Relaxed structures from a DFT study of the reaction AsCl3(g) → AsCl2* + Cl* (dissociative adsorption; AsCl2 goes to the Si rest atom and Cl to the Si adatom) at an adatom and the nearest rest atom (bare Si and bare Si) on clean Si(111)-2×2 with adatoms

They can include metastable forms and reference structures, such as a clean host or a free molecule. Learned potentials proposed many of the starting structures, and made any amorphous part.

A slab (H12Si99), relaxed in r2SCAN+rVV10 with the first 36 atoms held:
111
Lattice="13.3149 0 0 6.6575 11.5311 0 0 0 32.5" pbc="T T F"
H 0 0 6
H 6.657 0 6
H 3.329 1.922 6
H 9.986 1.922 6
H 6.658 3.844 6
H 13.315 3.844 6
H 3.329 5.766 6
H 9.986 5.766 6
H 6.657 7.687 6
H 13.315 7.687 6
H 9.986 9.609 6
H 16.644 9.609 6
Si 0 0 7.49
Si 6.657 0 7.49
Si 3.329 1.922 7.49
Si 9.986 1.922 7.49
Si 6.658 3.844 7.49
Si 13.315 3.844 7.49
Si 3.329 5.766 7.49
Si 9.986 5.766 7.49
Si 6.657 7.687 7.49
Si 13.315 7.687 7.49
Si 9.986 9.609 7.49
Si 16.644 9.609 7.49
Si 2.219 0 8.275
Si 8.877 0 8.275
Si 5.548 1.922 8.275
Si 12.205 1.922 8.275
Si 2.219 3.844 8.275
Si 8.877 3.844 8.275
Si 5.548 5.766 8.275
Si 12.205 5.766 8.275
Si 8.877 7.687 8.275
Si 15.534 7.687 8.275
Si 5.548 9.609 8.275
Si 12.205 9.609 8.275
Si 2.216 0.007 10.637
Si 5.548 1.922 10.588
Si 12.213 1.922 10.637
Si 2.215 3.837 10.637
Si 8.873 3.85 10.637
Si 5.555 5.766 10.637
Si 12.205 5.765 10.588
Si 8.873 7.681 10.637
Si 15.53 7.694 10.637
Si 5.548 9.609 10.588
Si 12.213 9.609 10.637
Si 15.53 11.525 10.637
Si 4.45 0.021 11.394
Si 7.743 1.922 11.394
Si 4.45 3.823 11.394
Si 11.108 3.864 11.394
Si 14.401 5.766 11.394
Si 4.45 7.708 11.394
Si 11.108 7.666 11.394
Si 7.743 9.609 11.394
Si 17.765 11.51 11.394
Si 1.11 1.922 11.461
Si 7.767 5.766 11.461
Si 14.425 9.609 11.461
Si 4.476 0.066 13.747
Si 7.69 1.922 13.746
Si 4.476 3.778 13.746
Si 11.133 3.91 13.747
Si 14.348 5.766 13.747
Si 11.134 7.621 13.746
Si 4.476 7.753 13.746
Si 7.691 9.61 13.746
Si 17.792 11.464 13.746
Si 1.109 1.922 13.837
Si 7.767 5.766 13.838
Si 14.424 9.61 13.837
Si 9.986 1.921 14.174
Si 3.329 5.765 14.174
Si 9.986 9.608 14.174
Si 0.003 0.006 14.656
Si 3.322 1.922 14.656
Si 6.661 3.85 14.657
Si 13.318 3.838 14.657
Si 9.979 5.766 14.657
Si 6.661 7.682 14.656
Si 13.319 7.694 14.657
Si 16.637 9.609 14.656
Si 13.318 11.526 14.656
Si 9.984 1.93 16.447
Si 16.64 5.771 16.447
Si 9.985 9.617 16.447
Si 6.583 0.131 17.059
Si 3.476 1.926 17.059
Si 6.581 3.719 17.059
Si 13.24 3.974 17.06
Si 10.133 5.77 17.059
Si 13.239 7.562 17.059
Si 6.583 7.819 17.059
Si 16.791 9.613 17.058
Si 19.896 11.406 17.059
Si 8.931 0.098 17.572
Si 12.094 1.924 17.572
Si 8.929 3.753 17.572
Si 15.589 3.941 17.572
Si 5.438 5.768 17.572
Si 15.587 7.597 17.572
Si 8.931 7.786 17.572
Si 12.095 9.612 17.572
Si 8.929 11.441 17.572
Si 5.547 1.924 18.181
Si 12.205 5.768 18.18
Si 18.862 9.612 18.181
Si 9.985 1.923 18.851
Si 16.644 5.768 18.851
Si 9.985 9.612 18.851

A slab (AsCl3H12Si99), relaxed in r2SCAN+rVV10 with the first 36 atoms held:
115
Lattice="13.3149 0 0 6.6575 11.5311 0 0 0 32.5" pbc="T T F"
H 0 0 6
H 6.657 0 6
H 3.329 1.922 6
H 9.986 1.922 6
H 6.658 3.844 6
H 13.315 3.844 6
H 3.329 5.766 6
H 9.986 5.766 6
H 6.657 7.687 6
H 13.315 7.687 6
H 9.986 9.609 6
H 16.644 9.609 6
Si 0 0 7.49
Si 6.657 0 7.49
Si 3.329 1.922 7.49
Si 9.986 1.922 7.49
Si 6.658 3.844 7.49
Si 13.315 3.844 7.49
Si 3.329 5.766 7.49
Si 9.986 5.766 7.49
Si 6.657 7.687 7.49
Si 13.315 7.687 7.49
Si 9.986 9.609 7.49
Si 16.644 9.609 7.49
Si 2.219 0 8.275
Si 8.877 0 8.275
Si 5.548 1.922 8.275
Si 12.205 1.922 8.275
Si 2.219 3.844 8.275
Si 8.877 3.844 8.275
Si 5.548 5.766 8.275
Si 12.205 5.766 8.275
Si 8.877 7.687 8.275
Si 15.534 7.687 8.275
Si 5.548 9.609 8.275
Si 12.205 9.609 8.275
Si 2.215 0.006 10.637
Si 5.548 1.922 10.59
Si 12.208 1.922 10.635
Si 15.53 3.838 10.637
Si 8.874 3.851 10.638
Si 5.556 5.768 10.636
Si 12.205 5.765 10.589
Si 8.874 7.684 10.635
Si 15.532 7.691 10.635
Si 5.547 9.609 10.59
Si 12.214 9.607 10.636
Si 15.531 11.524 10.638
Si 4.451 0.019 11.392
Si 7.744 1.922 11.396
Si 4.451 3.825 11.392
Si 11.108 3.865 11.398
Si 14.4 5.765 11.396
Si 4.45 7.708 11.398
Si 11.108 7.666 11.397
Si 7.743 9.609 11.396
Si 17.765 11.51 11.398
Si 14.419 1.922 11.451
Si 7.769 5.769 11.456
Si 14.427 9.606 11.456
Si 4.475 0.058 13.744
Si 4.476 3.786 13.744
Si 14.347 5.765 13.749
Si 7.69 9.61 13.749
Si 7.695 1.922 13.75
Si 14.409 1.922 13.823
Si 11.133 3.909 13.753
Si 7.772 5.774 13.83
Si 11.134 7.621 13.751
Si 4.476 7.753 13.752
Si 14.429 9.602 13.829
Si 17.792 11.465 13.752
Si 9.989 1.921 14.187
Si 16.64 5.768 14.186
Si 9.983 9.606 14.186
Si 3.309 1.922 14.616
Si 6.665 3.859 14.641
Si 13.322 11.517 14.64
Si 0.004 0.006 14.663
Si 13.318 3.838 14.664
Si 9.98 5.766 14.662
Si 6.661 7.683 14.66
Si 13.319 7.693 14.66
Si 16.637 9.609 14.662
Si 9.989 1.929 16.461
Si 16.641 5.773 16.459
Si 9.986 9.612 16.46
Si 6.616 0.07 17.033
Si 3.416 1.926 16.995
Si 6.615 3.779 17.034
Si 13.24 3.973 17.07
Si 10.139 5.772 17.067
Si 13.244 7.555 17.064
Si 6.586 7.824 17.064
Si 16.795 9.61 17.067
Si 19.895 11.406 17.069
Si 8.946 0.095 17.595
Si 12.096 1.924 17.588
Si 8.946 3.756 17.595
Si 15.586 3.947 17.595
Si 5.435 5.785 17.59
Si 15.588 7.596 17.585
Si 8.932 7.784 17.584
Si 12.093 9.594 17.59
Si 8.928 11.434 17.594
Si 5.543 1.923 17.948
Si 12.208 5.767 18.189
Si 5.549 9.612 18.189
Si 9.985 1.923 18.873
Si 3.341 5.773 18.874
Si 9.996 9.605 18.874
As 4.619 1.86 20.597
Cl 6.055 0.222 20.96
Cl 5.886 3.625 20.989
Cl 3.685 1.791 22.691

A slab (AsCl3H12Si99), relaxed in r2SCAN+rVV10 with the first 36 atoms held:
115
Lattice="13.3149 0 0 6.6575 11.5311 0 0 0 32.5" pbc="T T F"
H 0 0 6
H 6.657 0 6
H 3.329 1.922 6
H 9.986 1.922 6
H 6.658 3.844 6
H 13.315 3.844 6
H 3.329 5.766 6
H 9.986 5.766 6
H 6.657 7.687 6
H 13.315 7.687 6
H 9.986 9.609 6
H 16.644 9.609 6
Si 0 0 7.49
Si 6.657 0 7.49
Si 3.329 1.922 7.49
Si 9.986 1.922 7.49
Si 6.658 3.844 7.49
Si 13.315 3.844 7.49
Si 3.329 5.766 7.49
Si 9.986 5.766 7.49
Si 6.657 7.687 7.49
Si 13.315 7.687 7.49
Si 9.986 9.609 7.49
Si 16.644 9.609 7.49
Si 2.219 0 8.275
Si 8.877 0 8.275
Si 5.548 1.922 8.275
Si 12.205 1.922 8.275
Si 2.219 3.844 8.275
Si 8.877 3.844 8.275
Si 5.548 5.766 8.275
Si 12.205 5.766 8.275
Si 8.877 7.687 8.275
Si 15.534 7.687 8.275
Si 5.548 9.609 8.275
Si 12.205 9.609 8.275
Si 2.214 0.006 10.636
Si 5.548 1.922 10.589
Si 12.21 1.922 10.636
Si 2.215 3.838 10.637
Si 8.874 3.852 10.637
Si 5.556 5.767 10.637
Si 12.205 5.765 10.59
Si 8.874 7.683 10.636
Si 15.532 7.691 10.635
Si 5.548 9.609 10.59
Si 12.213 9.608 10.637
Si 15.531 11.524 10.637
Si 4.449 0.02 11.392
Si 7.744 1.922 11.392
Si 4.45 3.824 11.394
Si 11.108 3.865 11.398
Si 14.4 5.765 11.397
Si 4.451 7.708 11.397
Si 11.108 7.667 11.397
Si 7.743 9.609 11.398
Si 17.766 11.51 11.396
Si 14.421 1.922 11.455
Si 7.769 5.769 11.456
Si 14.427 9.605 11.453
Si 4.472 0.064 13.744
Si 7.695 1.925 13.745
Si 4.474 3.782 13.746
Si 14.416 1.923 13.828
Si 11.134 3.911 13.753
Si 7.77 5.773 13.829
Si 14.348 5.765 13.751
Si 11.134 7.62 13.751
Si 4.477 7.754 13.751
Si 7.69 9.61 13.752
Si 14.43 9.6 13.824
Si 17.792 11.464 13.75
Si 9.989 1.921 14.182
Si 16.642 5.768 14.184
Si 9.986 9.607 14.182
Si 3.313 1.923 14.639
Si 6.664 3.858 14.64
Si 13.323 11.517 14.625
Si 0.004 0.008 14.661
Si 13.319 3.837 14.662
Si 9.978 5.766 14.661
Si 6.661 7.681 14.662
Si 13.318 7.694 14.66
Si 16.637 9.61 14.659
Si 9.988 1.934 16.457
Si 16.639 5.775 16.456
Si 9.977 9.614 16.457
Si 6.612 0.08 17.013
Si 3.414 1.926 17.03
Si 6.61 3.771 17.032
Si 13.24 3.973 17.066
Si 10.135 5.775 17.065
Si 13.242 7.559 17.064
Si 6.584 7.818 17.067
Si 16.792 9.609 17.063
Si 19.891 11.407 17.065
Si 8.943 0.097 17.581
Si 12.095 1.925 17.582
Si 8.94 3.759 17.589
Si 15.583 3.952 17.592
Si 5.431 5.778 17.593
Si 15.587 7.596 17.584
Si 8.93 7.787 17.583
Si 12.09 9.601 17.581
Si 8.919 11.434 17.588
Si 5.547 1.92 17.97
Si 12.205 5.768 18.183
Si 18.861 9.611 18.183
Si 9.982 1.931 18.867
Si 3.329 5.766 18.87
Si 9.981 9.619 18.869
As 5.672 1.629 20.812
Cl 3.497 2.027 20.793
Cl 6.463 3.694 20.828
Cl 5.816 1.324 23.074

A slab (AsCl3H12Si99), relaxed in r2SCAN+rVV10 with the first 36 atoms held:
115
Lattice="13.3149 0 0 6.6575 11.5311 0 0 0 32.5" pbc="T T F"
H 0 0 6
H 6.657 0 6
H 3.329 1.922 6
H 9.986 1.922 6
H 6.658 3.844 6
H 13.315 3.844 6
H 3.329 5.766 6
H 9.986 5.766 6
H 6.657 7.687 6
H 13.315 7.687 6
H 9.986 9.609 6
H 16.644 9.609 6
Si 0 0 7.49
Si 6.657 0 7.49
Si 3.329 1.922 7.49
Si 9.986 1.922 7.49
Si 6.658 3.844 7.49
Si 13.315 3.844 7.49
Si 3.329 5.766 7.49
Si 9.986 5.766 7.49
Si 6.657 7.687 7.49
Si 13.315 7.687 7.49
Si 9.986 9.609 7.49
Si 16.644 9.609 7.49
Si 2.219 0 8.275
Si 8.877 0 8.275
Si 5.548 1.922 8.275
Si 12.205 1.922 8.275
Si 2.219 3.844 8.275
Si 8.877 3.844 8.275
Si 5.548 5.766 8.275
Si 12.205 5.766 8.275
Si 8.877 7.687 8.275
Si 15.534 7.687 8.275
Si 5.548 9.609 8.275
Si 12.205 9.609 8.275
Si 2.215 0.006 10.637
Si 5.548 1.922 10.589
Si 12.212 1.922 10.636
Si 2.215 3.838 10.636
Si 8.873 3.85 10.637
Si 5.555 5.766 10.638
Si 12.206 5.766 10.589
Si 8.873 7.681 10.637
Si 15.53 7.694 10.636
Si 5.548 9.61 10.589
Si 12.212 9.61 10.636
Si 15.53 11.525 10.637
Si 4.45 0.02 11.395
Si 7.743 1.922 11.395
Si 4.45 3.823 11.394
Si 11.108 3.864 11.394
Si 14.401 5.766 11.394
Si 4.45 7.708 11.395
Si 11.108 7.667 11.393
Si 7.743 9.609 11.395
Si 17.765 11.511 11.395
Si 1.109 1.922 11.457
Si 7.767 5.765 11.461
Si 14.424 9.609 11.457
Si 4.475 0.065 13.748
Si 7.691 1.921 13.748
Si 4.475 3.776 13.747
Si 11.135 3.909 13.747
Si 14.349 5.766 13.747
Si 11.135 7.622 13.746
Si 17.789 7.755 13.748
Si 7.691 9.611 13.748
Si 17.791 11.465 13.748
Si 1.109 1.922 13.831
Si 7.766 5.767 13.838
Si 14.424 9.611 13.832
Si 9.986 1.922 14.178
Si 3.33 5.765 14.178
Si 9.986 9.608 14.178
Si 0.004 0.009 14.655
Si 3.319 1.921 14.654
Si 6.66 3.849 14.654
Si 13.319 3.838 14.654
Si 9.981 5.766 14.653
Si 6.659 7.684 14.655
Si 13.32 7.695 14.653
Si 16.634 9.611 14.655
Si 13.318 11.524 14.655
Si 9.982 1.93 16.452
Si 16.638 5.772 16.452
Si 9.983 9.616 16.452
Si 6.581 0.126 17.056
Si 3.472 1.922 17.055
Si 6.577 3.714 17.052
Si 13.244 3.973 17.056
Si 10.138 5.77 17.053
Si 13.243 7.563 17.055
Si 6.579 7.823 17.053
Si 16.788 9.617 17.055
Si 19.893 11.41 17.055
Si 8.927 0.1 17.575
Si 12.094 1.928 17.575
Si 8.926 3.758 17.576
Si 2.275 3.94 17.575
Si 5.44 5.769 17.575
Si 15.589 7.6 17.575
Si 8.928 7.782 17.576
Si 12.094 9.608 17.575
Si 8.924 11.439 17.575
Si 5.542 1.918 18.173
Si 12.211 5.768 18.174
Si 18.857 9.618 18.174
Si 9.982 1.927 18.858
Si 3.331 5.769 18.857
Si 9.981 9.609 18.858
As 7.757 5.773 20.196
Cl 6.793 4.098 21.216
Cl 9.693 5.765 21.21
Cl 6.799 7.443 21.228

A slab (AsCl3H12Si99), relaxed in r2SCAN+rVV10 with the first 36 atoms held:
115
Lattice="13.3149 0 0 6.6575 11.5311 0 0 0 32.5" pbc="T T F"
H 0 0 6
H 6.657 0 6
H 3.329 1.922 6
H 9.986 1.922 6
H 6.658 3.844 6
H 13.315 3.844 6
H 3.329 5.766 6
H 9.986 5.766 6
H 6.657 7.687 6
H 13.315 7.687 6
H 9.986 9.609 6
H 16.644 9.609 6
Si 0 0 7.49
Si 6.657 0 7.49
Si 3.329 1.922 7.49
Si 9.986 1.922 7.49
Si 6.658 3.844 7.49
Si 13.315 3.844 7.49
Si 3.329 5.766 7.49
Si 9.986 5.766 7.49
Si 6.657 7.687 7.49
Si 13.315 7.687 7.49
Si 9.986 9.609 7.49
Si 16.644 9.609 7.49
Si 2.219 0 8.275
Si 8.877 0 8.275
Si 5.548 1.922 8.275
Si 12.205 1.922 8.275
Si 2.219 3.844 8.275
Si 8.877 3.844 8.275
Si 5.548 5.766 8.275
Si 12.205 5.766 8.275
Si 8.877 7.687 8.275
Si 15.534 7.687 8.275
Si 5.548 9.609 8.275
Si 12.205 9.609 8.275
Si 2.213 0.005 10.639
Si 5.544 1.921 10.585
Si 12.209 1.922 10.637
Si 8.877 3.85 10.636
Si 15.527 3.838 10.639
Si 5.555 5.768 10.639
Si 12.207 5.769 10.586
Si 8.874 7.685 10.639
Si 15.531 7.691 10.64
Si 5.549 9.606 10.586
Si 12.213 9.607 10.639
Si 15.534 11.524 10.636
Si 4.449 0.019 11.394
Si 7.736 1.921 11.381
Si 4.449 3.824 11.391
Si 11.114 3.873 11.392
Si 14.399 5.765 11.403
Si 4.45 7.709 11.401
Si 11.108 7.666 11.401
Si 7.741 9.61 11.403
Si 17.771 11.501 11.393
Si 14.42 1.921 11.459
Si 7.77 5.767 11.453
Si 14.426 9.609 11.457
Si 4.477 0.055 13.749
Si 7.712 1.92 13.721
Si 4.475 3.788 13.745
Si 11.131 3.906 13.735
Si 17.789 11.469 13.737
Si 14.405 1.922 13.836
Si 7.779 5.781 13.826
Si 14.341 5.759 13.761
Si 11.13 7.614 13.758
Si 17.787 7.763 13.758
Si 7.683 9.618 13.761
Si 14.434 9.6 13.833
Si 9.995 1.923 14.174
Si 16.64 5.773 14.181
Si 9.981 9.602 14.183
Si 3.313 1.921 14.622
Si 6.676 3.854 14.608
Si 13.331 11.525 14.628
Si 13.308 0.01 14.68
Si 13.308 3.835 14.678
Si 9.982 5.755 14.673
Si 6.658 7.682 14.663
Si 13.316 7.694 14.664
Si 16.638 9.62 14.675
Si 9.989 1.919 16.409
Si 16.625 5.776 16.459
Si 9.969 9.598 16.459
Si 6.691 0.001 17.027
Si 3.324 1.921 17.021
Si 6.684 3.832 16.999
Si 13.199 3.943 17.085
Si 10.121 5.742 17.08
Si 13.236 7.55 17.071
Si 6.584 7.823 17.07
Si 16.782 9.633 17.082
Si 19.859 11.431 17.088
Si 9.002 3.678 17.644
Si 15.546 3.97 17.596
Si 5.42 5.784 17.589
Si 15.585 7.611 17.581
Si 8.929 7.764 17.584
Si 12.074 9.585 17.596
Si 8.892 11.401 17.603
Si 9.008 0.163 17.65
Si 5.552 1.918 17.715
Si 12.004 1.921 17.651
Si 12.196 5.762 18.188
Si 18.857 9.609 18.188
Si 16.625 5.774 18.873
Si 9.976 9.595 18.877
Si 9.984 1.921 19.054
As 5.743 2.168 20.14
Cl 6.439 0.14 20.631
Cl 3.606 1.962 20.645
Cl 9.936 1.942 21.124

A slab (AsCl3H12Si99), relaxed in r2SCAN+rVV10 with the first 36 atoms held:
115
Lattice="13.3149 0 0 6.6575 11.5311 0 0 0 30" pbc="T T F"
H 0 0 6
H 6.657 0 6
H 3.329 1.922 6
H 9.986 1.922 6
H 6.658 3.844 6
H 13.315 3.844 6
H 3.329 5.766 6
H 9.986 5.766 6
H 6.657 7.687 6
H 13.315 7.687 6
H 9.986 9.609 6
H 16.644 9.609 6
Si 0 0 7.49
Si 6.657 0 7.49
Si 3.329 1.922 7.49
Si 9.986 1.922 7.49
Si 6.658 3.844 7.49
Si 13.315 3.844 7.49
Si 3.329 5.766 7.49
Si 9.986 5.766 7.49
Si 6.657 7.687 7.49
Si 13.315 7.687 7.49
Si 9.986 9.609 7.49
Si 16.644 9.609 7.49
Si 2.219 0 8.275
Si 8.877 0 8.275
Si 5.548 1.922 8.275
Si 12.205 1.922 8.275
Si 2.219 3.844 8.275
Si 8.877 3.844 8.275
Si 5.548 5.766 8.275
Si 12.205 5.766 8.275
Si 8.877 7.687 8.275
Si 15.534 7.687 8.275
Si 5.548 9.609 8.275
Si 12.205 9.609 8.275
Si 2.214 0.006 10.636
Si 5.548 1.922 10.589
Si 12.209 1.922 10.635
Si 15.529 3.838 10.637
Si 8.874 3.851 10.637
Si 5.556 5.767 10.637
Si 12.205 5.766 10.59
Si 8.874 7.683 10.636
Si 15.532 7.692 10.636
Si 5.548 9.609 10.59
Si 12.213 9.608 10.636
Si 15.531 11.524 10.637
Si 4.45 0.019 11.392
Si 7.744 1.922 11.394
Si 4.45 3.825 11.392
Si 11.108 3.865 11.398
Si 14.401 5.766 11.397
Si 4.45 7.708 11.398
Si 11.108 7.667 11.398
Si 7.743 9.609 11.397
Si 17.765 11.51 11.397
Si 14.42 1.922 11.452
Si 7.769 5.769 11.455
Si 14.427 9.606 11.455
Si 4.476 0.061 13.744
Si 7.695 1.923 13.747
Si 4.476 3.784 13.744
Si 14.412 1.923 13.824
Si 11.133 3.911 13.752
Si 7.771 5.773 13.827
Si 14.347 5.766 13.751
Si 11.134 7.621 13.752
Si 4.476 7.754 13.753
Si 7.69 9.61 13.751
Si 14.428 9.603 13.827
Si 17.791 11.465 13.752
Si 9.989 1.922 14.184
Si 16.642 5.767 14.183
Si 9.984 9.608 14.183
Si 3.31 1.922 14.623
Si 6.666 3.858 14.639
Si 13.323 11.518 14.638
Si 0.004 0.007 14.66
Si 13.318 3.838 14.66
Si 9.978 5.766 14.662
Si 6.661 7.681 14.661
Si 13.319 7.695 14.66
Si 16.635 9.61 14.662
Si 9.989 1.926 16.457
Si 16.646 5.776 16.458
Si 9.987 9.607 16.459
Si 6.617 0.074 17.029
Si 3.417 1.925 17.01
Si 6.615 3.772 17.031
Si 13.238 3.971 17.065
Si 10.134 5.769 17.066
Si 13.244 7.558 17.064
Si 6.587 7.821 17.065
Si 16.791 9.611 17.066
Si 19.894 11.407 17.065
Si 8.944 0.097 17.593
Si 12.095 1.924 17.584
Si 8.943 3.752 17.594
Si 15.583 3.951 17.583
Si 5.437 5.78 17.589
Si 15.589 7.596 17.583
Si 8.933 7.784 17.583
Si 12.095 9.599 17.589
Si 8.924 11.43 17.583
Si 5.545 1.922 17.959
Si 12.206 5.766 18.183
Si 18.863 9.612 18.183
Si 9.983 1.923 18.872
Si 3.336 5.77 18.869
Si 9.994 9.61 18.87
Cl 6.611 0.213 20.81
As 5.178 1.897 20.781
Cl 6.575 3.609 20.827
Cl 4.774 1.88 23.036

A slab (AsCl3H12Si99), relaxed in r2SCAN+rVV10 with the first 36 atoms held:
115
Lattice="13.3149 0 0 6.6575 11.5311 0 0 0 30" pbc="T T F"
H 0 0 6
H 6.657 0 6
H 3.329 1.922 6
H 9.986 1.922 6
H 6.658 3.844 6
H 13.315 3.844 6
H 3.329 5.766 6
H 9.986 5.766 6
H 6.657 7.687 6
H 13.315 7.687 6
H 9.986 9.609 6
H 16.644 9.609 6
Si 0 0 7.49
Si 6.657 0 7.49
Si 3.329 1.922 7.49
Si 9.986 1.922 7.49
Si 6.658 3.844 7.49
Si 13.315 3.844 7.49
Si 3.329 5.766 7.49
Si 9.986 5.766 7.49
Si 6.657 7.687 7.49
Si 13.315 7.687 7.49
Si 9.986 9.609 7.49
Si 16.644 9.609 7.49
Si 2.219 0 8.275
Si 8.877 0 8.275
Si 5.548 1.922 8.275
Si 12.205 1.922 8.275
Si 2.219 3.844 8.275
Si 8.877 3.844 8.275
Si 5.548 5.766 8.275
Si 12.205 5.766 8.275
Si 8.877 7.687 8.275
Si 15.534 7.687 8.275
Si 5.548 9.609 8.275
Si 12.205 9.609 8.275
Si 2.214 0.006 10.636
Si 5.548 1.922 10.589
Si 12.209 1.922 10.635
Si 15.529 3.838 10.637
Si 8.874 3.851 10.637
Si 5.556 5.767 10.637
Si 12.205 5.766 10.59
Si 8.874 7.683 10.636
Si 15.532 7.692 10.636
Si 5.548 9.609 10.59
Si 12.213 9.608 10.637
Si 15.531 11.524 10.637
Si 4.45 0.019 11.392
Si 7.744 1.922 11.394
Si 4.45 3.824 11.392
Si 11.108 3.865 11.397
Si 14.401 5.766 11.397
Si 4.45 7.708 11.398
Si 11.108 7.667 11.397
Si 7.743 9.609 11.397
Si 17.765 11.51 11.397
Si 14.42 1.922 11.453
Si 7.769 5.768 11.456
Si 14.426 9.607 11.456
Si 4.475 0.061 13.745
Si 7.696 1.922 13.747
Si 4.476 3.782 13.744
Si 14.412 1.923 13.824
Si 11.133 3.911 13.751
Si 7.77 5.773 13.828
Si 14.347 5.766 13.751
Si 11.134 7.62 13.752
Si 4.476 7.754 13.753
Si 7.69 9.61 13.751
Si 14.428 9.604 13.829
Si 17.791 11.464 13.75
Si 9.989 1.921 14.183
Si 16.642 5.767 14.182
Si 9.985 9.607 14.182
Si 3.311 1.922 14.626
Si 6.666 3.857 14.639
Si 13.323 11.52 14.64
Si 0.003 0.006 14.659
Si 13.318 3.839 14.66
Si 9.978 5.766 14.662
Si 6.661 7.681 14.661
Si 13.319 7.695 14.661
Si 16.635 9.61 14.662
Si 9.988 1.928 16.456
Si 16.644 5.778 16.457
Si 9.986 9.609 16.457
Si 6.614 0.078 17.032
Si 3.417 1.926 17.014
Si 6.613 3.771 17.031
Si 13.236 3.972 17.064
Si 10.133 5.77 17.066
Si 13.242 7.558 17.065
Si 6.586 7.822 17.066
Si 16.791 9.612 17.066
Si 19.892 11.407 17.063
Si 8.943 0.099 17.593
Si 12.094 1.924 17.583
Si 8.941 3.753 17.591
Si 15.581 3.952 17.58
Si 5.437 5.78 17.588
Si 15.588 7.597 17.583
Si 8.932 7.785 17.583
Si 12.094 9.6 17.588
Si 8.922 11.43 17.581
Si 5.544 1.924 17.971
Si 12.204 5.766 18.183
Si 18.862 9.613 18.184
Si 9.983 1.925 18.87
Si 3.334 5.769 18.867
Si 9.992 9.611 18.868
Cl 6.661 0.219 20.812
As 5.262 1.931 20.825
Cl 6.692 3.618 20.806
Cl 4.953 1.942 23.09

A slab (AsCl3H12Si99), relaxed in r2SCAN+rVV10 with the first 36 atoms held:
115
Lattice="13.3149 0 0 6.6575 11.5311 0 0 0 30" pbc="T T F"
H 0 0 6
H 6.657 0 6
H 3.329 1.922 6
H 9.986 1.922 6
H 6.658 3.844 6
H 13.315 3.844 6
H 3.329 5.766 6
H 9.986 5.766 6
H 6.657 7.687 6
H 13.315 7.687 6
H 9.986 9.609 6
H 16.644 9.609 6
Si 0 0 7.49
Si 6.657 0 7.49
Si 3.329 1.922 7.49
Si 9.986 1.922 7.49
Si 6.658 3.844 7.49
Si 13.315 3.844 7.49
Si 3.329 5.766 7.49
Si 9.986 5.766 7.49
Si 6.657 7.687 7.49
Si 13.315 7.687 7.49
Si 9.986 9.609 7.49
Si 16.644 9.609 7.49
Si 2.219 0 8.275
Si 8.877 0 8.275
Si 5.548 1.922 8.275
Si 12.205 1.922 8.275
Si 2.219 3.844 8.275
Si 8.877 3.844 8.275
Si 5.548 5.766 8.275
Si 12.205 5.766 8.275
Si 8.877 7.687 8.275
Si 15.534 7.687 8.275
Si 5.548 9.609 8.275
Si 12.205 9.609 8.275
Si 2.216 0.006 10.636
Si 5.548 1.922 10.59
Si 12.212 1.922 10.636
Si 2.216 3.838 10.636
Si 8.873 3.85 10.637
Si 5.555 5.766 10.637
Si 12.206 5.766 10.59
Si 8.873 7.681 10.637
Si 15.53 7.694 10.636
Si 5.548 9.61 10.589
Si 12.212 9.61 10.636
Si 15.53 11.525 10.636
Si 4.45 0.02 11.395
Si 7.744 1.922 11.395
Si 4.45 3.823 11.394
Si 11.108 3.864 11.395
Si 14.401 5.766 11.395
Si 4.45 7.708 11.394
Si 11.108 7.667 11.394
Si 7.744 9.609 11.394
Si 17.765 11.511 11.395
Si 1.11 1.922 11.457
Si 7.767 5.766 11.46
Si 14.424 9.609 11.457
Si 4.475 0.066 13.749
Si 7.691 1.921 13.748
Si 4.475 3.777 13.747
Si 11.135 3.909 13.748
Si 14.349 5.766 13.749
Si 11.135 7.622 13.747
Si 17.789 7.755 13.748
Si 7.69 9.612 13.748
Si 17.791 11.465 13.748
Si 1.109 1.923 13.83
Si 7.767 5.767 13.836
Si 14.424 9.61 13.83
Si 9.986 1.922 14.177
Si 3.33 5.765 14.177
Si 9.986 9.608 14.177
Si 13.319 0.01 14.654
Si 3.318 1.922 14.654
Si 6.66 3.85 14.654
Si 13.32 3.836 14.654
Si 9.98 5.766 14.654
Si 6.66 7.683 14.654
Si 13.32 7.696 14.654
Si 16.633 9.61 14.654
Si 13.319 11.523 14.654
Si 9.983 1.93 16.451
Si 16.641 5.771 16.451
Si 9.984 9.616 16.451
Si 6.581 0.126 17.056
Si 3.472 1.922 17.055
Si 6.579 3.714 17.052
Si 13.245 3.973 17.056
Si 10.138 5.77 17.052
Si 13.243 7.564 17.055
Si 6.58 7.822 17.052
Si 16.787 9.617 17.055
Si 19.894 11.411 17.054
Si 8.927 0.1 17.574
Si 12.095 1.929 17.574
Si 8.927 3.757 17.575
Si 2.276 3.939 17.574
Si 5.441 5.768 17.574
Si 15.59 7.599 17.574
Si 8.928 7.782 17.574
Si 12.095 9.608 17.574
Si 8.925 11.439 17.574
Si 5.543 1.918 18.171
Si 12.212 5.768 18.171
Si 18.858 9.618 18.171
Si 9.983 1.927 18.858
Si 3.332 5.769 18.858
Si 9.982 9.608 18.858
As 7.767 5.772 20.191
Cl 6.804 4.097 21.211
Cl 9.698 5.772 21.213
Cl 6.8 7.442 21.216
